DFT results

According to TASK, Se substituting for P in BaGaP2O8 (space group C2/m) (1 in 8) (remark: doubtful: the average over energy may be far from the value at the Fermi level itself, and can even change the other way) has an average DOS within approximately ±0.4 eV of the Fermi level of 0.620 states/eV per atom.
At the DFT-r2SCAN level, a neutral vacancy on the Al sublattice (VAl) (site 6 of 9) in Al3NiPt (space group P3m1, #156) (vs. pure elements, 45 atoms/cell) shows a formation energy of 2.88 eV.
At the HSE03 level, the (110) facet of BaInSr (space group F-43m, #216) (5.8 Å thick film) shows a computed band gap Eg of 0.00 eV.
According to r²SCAN+rVV10, a substitutional Zr impurity at the Ti site (ZrTi) in Mn4TiW (space group F-43m, #216) (1 of 4 replaced) has an average DOS within approximately ±0.4 eV of the Fermi level of 1.328 states/eV per atom.
According to DFT-HSE06, a substitutional C impurity at the N site (CN) (site 1 of 3) in As3Ga5InN3 (space group P3m1, #156) (1 of 12 replaced) (remark: doubtful) has a total spin moment per cell of 0.500 μ_B and a maximum site-projected spin moment of 0.069 μ_B.
According to DFT-r2SCAN, a neutral vacancy on the vanadium sublattice (v_V) (site 2 of 3) in Mo2N6V3Zr (space group P3m1, #156) (48 atoms per supercell) has an average outward displacement of the defect's nearest neighbors of 0.056 Å and a largest displacement of a host atom of 0.176 Å.
At the HSE12s level, BiCaCu (space group P4/nmm, #129) shows an average DOS within approximately ±0.2 eV of the Fermi level of 0.054 states/eV per atom.
At the SevenNet-0 (machine-learned potential) level, Hf6GaP2 (space group P-62m) (remark: without LO-TO splitting) shows a maximum zone-center phonon frequency (no LO-TO splitting) of 287 cm-1.
According to r²SCAN+rVV10+SOC, the (100) facet of ordered GaAs0.6Sb0.4 (space group I-4m2, #119) (4.1 Å thick film) (remark: doubtful: it includes the strain energy of another functional's geometry) has a surface energy γ of 0.62 J/m2.
According to DFT-HSE06, the (001) surface of BaZnCl4 (space group Pbcn) (3.4 Å film) has a computed band gap Eg of 5.85 eV.
According to DFT-HSE06, a substitutional S impurity at the Cl site (SCl) in a sheet of ClOTl (1 of 8 replaced) (remark: doubtful) has an electron affinity χ of 6.29 eV.
At the DFT-r2SCAN level, a substitutional Ti impurity at the W site (TiW) in Co2FeW (space group P4/mmm, #123) (1 of 8 replaced) shows a lattice constant a of 3.532 Å, a c of 3.613 Å, an average bond length at the dopant site (12 nearest neighbors) of 2.529 Å and a ΔV_atom/V_atom of -0.134 %.